First-principles data

We ran ωB97X-D3(BJ) on gaseous RuCpMe(CO)⁻ (doublet, anion of: carbonyl(cyclopentadienyl)(methyl)ruthenium) and found that its charge on the Ru atom from Hirshfeld population analysis (HPA) is 0.20 e, its sum of Hirshfeld atomic charges over the C5H5 ligand is -0.49 e, its Hirshfeld fragment charge of the CH3 ligand is -0.36 e, its carbonyl ligand Hirshfeld charge q(CO) is -0.36 e, its Hirshfeld ρ_s(Ru) is 0.79 and its Hirshfeld spin population on the Cp ligand is 0.11.

We ran PBE0-D3(BJ) on gaseous [VPh4]2 (remark: a ground state's spin is unsure) and found that its V-C internuclear separation (center-ligand) is 2.004 Å, its q(V) of the central atom, IAO is 1.24 e, its QTAIM atomic charge q(V) at the central atom is 1.74 e and its interatomic distance between the two central atoms is 5.243 Å.

When interstitial N in zinc-blende AlAs (F-43m) is calculated with G₀W₀@r2SCAN + r2SCAN relaxation energies (remark: a lower state may be missing; not converged with the cell's size; not checked against measurements), the trap level E_t − E_v (+1/0) is 0.44 eV and the trap level E_t − E_v (0/−1) is 1.34 eV.

When Ta (Im-3m) (under a constant hydrostatic pressure of 4 GPa, in tension along [100], other stresses relaxed, stress and strain counted from the hydrostatic state) is calculated with r²SCAN, the frequency of the softest non-translational phonon mode in a small supercell under 15% tensile strain (negative values denote imaginary modes) is 1.30 THz.